Computed values

CsMg$_{2}$Cd$_{2}$As$_{3}$ (space group No. 47), Cd$_{As}^{0}$ defect (8-fold site), 32-atom supercell; PBEsol (remark: doubtful); net spin moment of the cell 0.407 μB; largest spin moment on one atom 0.033 μB